Simulation summary

ordered SnS1.25Se0.75 [P3m1]
functional: r2SCAN+rVV10
electron effective mass: 0.62 m0

(110)-oriented tetragonal AgGaS2 surface, 10.0 Å thick film
functional: DFT (PBEsol)
average distance from each atom to its closest neighbor: 2.300 angstrom
vertical distance between the film's topmost and bottommost nuclei: 9.056 angstrom
minimum atomic pair distance r_min: 2.168 angstrom

(11-20)-oriented ordered Na1.5Li1.5Bi surface [P-6m2], 7.8 Å thick film
functional: DFT (PBE)
γ_surf: 0.34 J m⁻²

SnSi2O6 [C2]
functional: DFT (PBE)
mean atomic volume: 14.9 Å^3/atom

(100)-oriented MnP-type GeNi surface, 8.1 Å thick film
functional: DFT (PBE)
average distance from each atom to its closest neighbor: 2.376 angstrom
vertical distance between the film's topmost and bottommost nuclei: 7.320 angstrom
minimum atomic pair distance r_min: 2.336 angstrom

galena (PbS), (001) surface, 8.9 Å thick film
functional: DFT (PBE)
electron affinity χ: 3.42 eV
experiment: PbS (Fm-3m): electron affinity = 4.6 eV (300 K)

MoSSe [P-3m1], two-dimensional (2D) nanosheet, 1L
functional: HSE03
remark: doubtful
electron affinity χ: 3.51 eV

(11-20)-oriented AlAs3GaIn surface [P3m1], 4.1 Å thick film
functional: DFT (PBE)
remark: doubtful: it includes the strain energy of another functional's geometry
γ_surf: 0.42 J m⁻²

zinc-blende GaN [F-43m], (110) surface, 6.4 Å film
functional: BLYP
γ_surf: 1.49 J m⁻²

Ag3Hg3ScZr [Pm]
functional: DFT (r2SCAN)
mean atomic volume: 19.9 Å^3/atom

Cu4Na2S3 [C2/m], neutral antisite Cu on the Na sublattice (Cu_Na) (13-fold site), relative to the pure elements, supercell of 36 atoms
functional: DFT (r2SCAN)
formation enthalpy: 2.40 eV

AlB3N2P2 [Cm], two-dimensional (2D) nanosheet, 1L
functional: PBE+D3(BJ)
enthalpy of formation: -0.26 eV/atom

(010)-oriented CoNi2Pt2 surface [Imm2], 5.4 Å thick film
functional: DFT (PBEsol)
average distance from each atom to its closest neighbor: 2.449 angstrom
vertical distance between the film's topmost and bottommost nuclei: 3.678 angstrom
minimum atomic pair distance r_min: 2.366 angstrom

VSn4S10 [C2/m], sheet, 2 layers
functional: PBE+D3(BJ)
magnetic moment: 0.07 μB/atom

(11-20)-oriented BInP2 surface [R3m], 5.5 Å thick film
functional: revPBE+D3(BJ)
remark: doubtful: it includes the strain energy of another functional's geometry
γ_surf: 0.44 J m⁻²

Ge2Si4TaTi2 [P2]
functional: DFT (PBE)
Ta–neighbour distance averaged over the 10 closest atoms: 2.733 angstrom
Ti–neighbour distance averaged over the 10 closest atoms: 2.720 angstrom

(11-20)-oriented ordered In0.75Ga0.25N surface [R3m], 8.6 Å thick film
functional: r2SCAN+D4
computed smallest valence-to-conduction band gap at the same k-point: 0.707 eV

(010)-oriented LaO6Sc2Y surface [Cm], 3.4 Å thick film
functional: DFT (LDA)
electron affinity χ: 2.59 eV

(001)-oriented P2Pd surface [C2/c], 7.5 Å thick film
functional: hybrid DFT (HSE06)
remark: doubtful: the step to a band edge, which was taken from another method's bands, may not hold here
work function: 5.15 eV

Ti5Al2C3 [R-3m], Pb substituting for Al, 25% Pb
functional: DFT (r2SCAN)
D(E) averaged from about 0.4 eV below to about 0.4 eV above EF: 0.327 states/eV per atom

(110)-oriented AuCuPtRu surface [Pmm2], 9.0 Å thick film
functional: DFT (r2SCAN)
remark: doubtful
work function: 5.23 eV

InMo [Pm-3m]
functional: DFT (PBE)
bulk elastic modulus: 146 GPa

BaNCSCl [P21/m], (010) surface, 9.3 Å film
functional: DFT (PBE)
ionization energy: 5.78 eV

(001)-oriented CdNiSb4 surface [P21/c], 13.3 Å thick film
functional: DFT (PBE)
remark: doubtful
D(E) averaged from about 0.2 eV below to about 0.2 eV above EF: 0.385 states/eV per atom